Calculated properties

Within MACE-MPA-0+D3(BJ) (machine-learned potential), Ga1 In3 Se4 in No. 156 ([1$\bar{1}$00] axis strained uniaxially by -1.5%) is found to have a strain energy E$_s$ of 1.220 meV/atom and an axial stress under uniaxial loading (tensile positive) of -0.897 GPa.
Si6 Ta1 Ti1 V1 in No. 3 ((001) biaxial strain, ε = -3%) was studied in AM05, where its computed E$_{gap}$ equals 0.00 eV.